When ordered In$_{0.5}$Al$_{0.5}$N (Pmc2$_{1}$) is calculated with evGW0 from r2SCAN, the least direct gap by evGW0 is 2.94 eV. Measurements on In0.5Al0.5N (alloy, wurtzite, P63mc) find an optical gap of 2.56 eV (film, sputtered on sapphire, degenerate n-type 10^20-10^21 cm-3, Burstein-Moss shifted).